- O vacancy near the SiO2/4H-SiC interface on the polar basal-plane faces, 3.1 Å into the amorphous SiO2 from interface 1, the Si face, (0001), of 4H-SiC against SiO2, total charge 0, reaction: Si-Si + NH3 → Si-NH2 + H-Si: r2SCAN+rVV10 (remark: one path at one site in one model; the bonds that change differ from those named; an end point may not be fully relaxed; not checked against measurements) energy of the transition state relative to the neutral site alone and NH3 in the gas 1.47 eV